DFT results

| formula | symmetry | case | method | remark | result |
|---|---|---|---|---|---|
| gaseous BMe3(NMe3) | - | name: trimethyl(trimethylamine)boron | r2SCAN-D4//ωB97X-D3(BJ) | not checked against measurements | vertical ionization energy 8.95 eV; adiabatic ionization energy 7.88 eV |
| bare W(110) slab | - | (cyclopentadienyl)tris(dimethylamido)hafnium adsorbed on a full inhibitor layer of benzaldehyde (bound by benzaldehyde → C7H5O* + ½ H2; 2.0 per nm²), less one molecule per cell,, 1.48 nm² supercell, gas pressure 10 Pa | transition-state theory on rev-vdW-DF2//r2SCAN+rVV10 | not checked against measurements; with estimated vibrations | log10 of the equilibrium fractional coverage by the intact molecule, ignoring reactions (250 °C) -0.2 |
| α-quartz SiO₂(0001) at a coverage of 9.7 F nm⁻² | - | etch step (*O)2SiF2 + CH3F(g) → (*O)SiF3 + *OCH3 (CH3F breaking the Si-O back bond), cell area 1.44 nm² | r2SCAN+rVV10 | charges from the smooth valence density | Bader charge of the reacting O atom at the transition state -1.50 e; Bader charge of the reacting Si atom at the transition state 3.29 e; Bader charge of the reacting C atom at the transition state 0.00 e; Bader charge of the reacting F atom at the transition state -0.77 e |
| the reaction Ni(PF3)4* → Ni(PF3)3* + PF3* on Ni/Si-terminated NiSi(111) | - | - | harmonic transition-state theory on optB88-vdW//rev-vdW-DF2 | the same calculation in rev-vdW-DF2 missed its lab check on barriers | log10 of the forward rate constant in s⁻¹ (200 °C) 1.9; log10 of the forward rate constant in s⁻¹ (300 °C) 3.6; log10 of the forward rate constant in s⁻¹ (400 °C) 4.8; log10 of the backward rate constant in s⁻¹ (300 °C, per site at unit coverages) -5.3; log10 of the reaction probability per collision from the gas (300 °C) -8.0 |
| HfO₂ | #14 | baddeleyite-type, a < b < c setting, β = 100°, isotropic in-plane tensile strain in (100), stress-free along the normal | DFT (PBEsol) | - | mean in-plane true stress (at 0.8% biaxial strain) 3.27 GPa; mean in-plane true stress (at 2% biaxial strain) 7.84 GPa; mean in-plane true stress (at 3% biaxial strain) 11.1 GPa; mean in-plane true stress (at 4% biaxial strain) 13.9 GPa; mean in-plane true stress (at 5% biaxial strain) 15.4 GPa; mean in-plane true stress (at 5.2% biaxial strain) 15.3 GPa |
| gaseous PtBr(CO)2 | - | name: bromodicarbonylplatinum | ωB97M-V without VV10//ωB97X-D3(BJ) | not checked against measurements | mean static electronic polarizability 13.5 Å³ |
| hydroxylated α-Al2O3(0001), with 15.3 bridging OH per nm² | - | surface O atom (bonded to H and 2 Al, and to Al of the adsorbate; donating 2 H bonds to O; 0.1 Å above the adsorbate-free surface's top heavy atom) beside intact adsorbed AlHMe2, coverage 0.73 per nm² | r2SCAN on r2SCAN+rVV10 geometries | - | Bader charge of O (ground state) -1.59 e; Bader charge of O (with the core hole, counting its charge) -1.01 e |
| Ru(0001) (clean surface) | - | C atom (bonded to 2 H, N and C; one of 3 alike) of intact adsorbed NEt3, adsorption density 0.99 nm⁻² | r2SCAN+rVV10 | - | bond length C-H 1.10 Å; bond length C-N 1.49 Å; bond length C-C 1.51 Å; height above the adsorbate-free surface's top heavy atom 2.9 Å |